| formula | system | functional | remark | specific surface energy (mean of both faces, relative to the crystal and free HCl at 0 K) [J m-2] | total energy referenced to the bulk monoclinic (P21/c) crystal and isolated HCl molecules at T = 0 K [meV per cation] | parent bulk phase energy with the monoclinic (P21/c) bulk set to zero [meV per cation] | total-energy change per pair of compensating surface charges, relative to the bare film, with HCl consumed (negative if favored) [eV] |
|---|---|---|---|---|---|---|---|
| freestanding HfO₂ membrane with (101) faces and 8 cation layers, derived from the polar oIII polymorph (Pca2_1) | polarization along c, 1 Cl⁻ adsorbed on the positive surface and 1 H⁺ on the negative surface per 36 Å² cell | r2SCAN+rVV10 | not checked against measurements | 1.47 | 461.0 | 44.8 | -4.107 |